Computed values

## 0.5 ML O(3-fold hollow)/Mo(110)-(2×1), surface Mo atom (bonded to O and 10 Mo, and to C of the adsorbate; 1.1 Å below the adsorbate-free surface's top heavy atom) beside intact adsorbed benzaldehyde, areal coverage of 0.89 per square nanometer
r2SCAN ΔSCF on r2SCAN+rVV10 geometries results
remark: its lab check passed, but had no case like this
Mo 3d5/2 binding energy (referenced to the Fermi level, calibrated to one measured line): 227.87 eV
E_B(Mo 3d5/2) − E_B(substrate Mo 3d5/2): -0.03 eV
initial-state contribution to the Mo 3d5/2 core-level shift relative to the substrate peak: 0.08 eV
final-state contribution to the Mo 3d5/2 core-level shift relative to the substrate peak: -0.11 eV